AlN (space group P6_3mc), substitutional Ge on the Al site at a perfect basal ⟨a⟩ screw dislocation, Burgers vector 1/3⟨11-20⟩, line along ⟨11-20⟩, core structure: shuffle set, in the middle of a six-membered ring, one defect per 12.4 Å of line by DFT (r2SCAN) → shortest bond length of Ge at the dislocation core in the +1 charge state 1.85 Å, Löwdin atomic charge of Ge at the dislocation core (defect charge state +1) 1.25 e, distance of the lowest-energy site from the dislocation core centre, charge state +1 3.9 Å, Voronoi excess volume, before segregation, of its most favourable core site at charge +1 0.2 %
InP (space group F-43m), Ge_In at the In core of the perfect 60° dislocation, Burgers vector 1/2⟨110⟩, line along ⟨110⟩, glide plane (111), core structure: glide set, with a 5/7 ring and a single period, one defect per 16.7 Å of line by DFT (r2SCAN) → shortest bond length of Ge at the dislocation core in the +1 charge state 2.33 Å, Löwdin atomic charge of Ge at the dislocation core (defect charge state +1) 0.35 e, distance of the lowest-energy site from the dislocation core centre, charge state +1 4.7 Å, Voronoi excess volume, before segregation, of its most favourable core site at charge +1 -5.2 %